Computed values

gas-phase dissociative electron attachment e⁻ + AsH2Ph → AsH2 + Ph⁻ | r²SCAN-D4//ωB97X-D3(BJ) (remark: not checked against measurements) | thermochemical threshold energy at 0 K: 2.02 eV
beta-N4Si3 (space group #176), titanium-on-silicon substitution adjacent to a nitrogen vacancy, charge -3, spin 1, on the N site with 3 Si at a mean 1.74 Å, about Cs symmetry, nucleus: N with 3 Si at 1.71 to 1.83 Å, 3.76 Å from the atom with the most spin, mean of 2 alike | hybrid DFT (HSE06) (remark: the ground state is unsure) | net p spin on the atom (in its PAW sphere): 0.006 electrons
Co impurity at the fcc-Cu Σ13(510)[001] STGB, most stable site, one solute atom per 0.98 nm² | DFT (r2SCAN) | shortest Co-Cu distance from the solute: 2.59 Å | Bader charge of the Co solute: 0.32 e | Hirshfeld magnetic moment of the Co solute: 2.00 μB | Voronoi volume of the Co solute: 14.6 Å³
the reaction CH3I* → CH3* + I* on Ir(111) | harmonic transition-state theory on r²SCAN+rVV10//rev-vdW-DF2 (remark: the same calculation in rev-vdW-DF2 missed its lab check on barriers) | log10 of the forward rate constant in s⁻¹ (200 °C): 8.0 | log10 of the forward rate constant in s⁻¹ (300 °C): 8.9 | log10 of the forward rate constant in s⁻¹ (400 °C): 9.5 | log10 of the backward rate constant in s⁻¹ (300 °C, per site at unit coverages): -4.7 | log10 of the reaction probability per collision from the gas (300 °C): 0.0